First-principles data

a free-standing (001) film of 6 cation layers cut from polar orthorhombic (Pca21) ZrO2, polar axis c, 1×2 cell, with 2 × (OH⁻ added on the positive face and H⁺ added on the negative face), doped with 2 Y for Zr and 1 O vacancy per 53 Å² cell, dopants in the outermost cation layer at the polarization's negative face | r2SCAN on r2SCAN+rVV10 geometries (remark: not checked against measurements; includes a lasting rearrangement of the host) | solution energy relative to bixbyite Y2O3 and monoclinic ZrO2 -0.280 eV per Y